Computed values

| Compound | Space group | Case | Theory | Remark | Common logarithm of the equilibrium pair formation constant at 100 °C (pairs over the product of unbound solutes, each normalised per host atom, at infinite dilution) | Common logarithm of the equilibrium pair formation constant at 400 °C (pairs over the product of unbound solutes, each normalised per host atom, at infinite dilution) |
|---|---|---|---|---|---|---|
| Ir | Fm-3m | Al-H pair (Al on Ir's site and interstitial H), 108-site supercell | DFT-r2SCAN | not checked against measurements; only an order of magnitude, with no vibrational entropy | 2.1 | 1.9 |
| Cu | Fm-3m | Mn_Cu + C_i defect complex, 108 atoms in the defect-free supercell | RPBE on rescaled r2SCAN geometries | not checked against measurements; only an order of magnitude, with no vibrational entropy | 8.2 | 4.9 |
| Al | Fm-3m | Si_Al + O_i defect complex, 108 atoms in the defect-free supercell | DFT-r2SCAN | not checked against measurements; may not be converged with the k-mesh; only an order of magnitude, with no vibrational entropy | 1.6 | 1.4 |